amorphous SiO$_{2}$ surface with 4.1 OH groups per nm², band of the antisymmetric C-H stretch of CH3 bonded to C (2 modes per cell) at the reacting site after the step O-H* + O-Si(nPr)Cl2* → (O)2Si(nPr)Cl* + HCl (earlier: Si(nPr)Cl3 binds at O-H and loses Cl as HCl), 1.5 nm² cell by DFT (PBEsol) (remark: not checked against measurements; one small patch, and a learned potential made the glass; the product may have lower forms; rough, from few k-points) => infrared intensity (per cell, summed over both in-plane directions) 45 km/mol